Computed values

With r2SCAN, we obtain for Zn2SnO4 (P4122) with W on 12.5% of the Zn sites (3.1×10²¹ cm⁻³) (periodic array of neutral dopants, site beside 6 O, at the undoped r2SCAN lattice, site symmetry 2) (remark: not checked against measurements) an average distance from W to its nearest neighbors of 2.120 Å, a shortest nearest-neighbour bond length at the tungsten atom of 2.101 Å, a maximum nearest-neighbour distance of W of 2.143 Å, a W offset from the regular lattice position of 0.06 Å, a total magnetic moment per dopant of 3 Bohr magnetons and a ⟨dNN⟩ of the replaced atom in the pure host of 2.123 Å.